First-principles data

Compound & Symmetry & Functional & Cell volume per atom [Å^3/atom] \\
\hline
Sc$_2$AlSi$_2$ & Immm & r2SCAN & 17.5 \\